3-atom bismuth nucleus on the clean InP(110) surface, lowest-energy 3D or upright configuration | r2SCAN+rVV10 | shortest Bi-Bi distance within the cluster: 2.85 Å | shortest distance to a surface P atom: 2.58 Å | net Bader charge on the cluster: 0.18 e | net Hirshfeld spin moment on the cluster: 0.6 μB | adhesion energy against the free cluster frozen in this shape (positive if bound): 3.01 eV
Bi_3 on W(110)-(2×1)-O (0.5 ML, threefold hollow sites), lowest-energy 3D or upright configuration | r2SCAN+rVV10 | shortest Bi-Bi distance within the cluster: 3.06 Å | shortest distance to a surface O atom: 2.87 Å | net Bader charge on the cluster: 0.22 e | net Hirshfeld spin moment on the cluster: 0.8 μB | adhesion energy against the free cluster frozen in this shape (positive if bound): 4.36 eV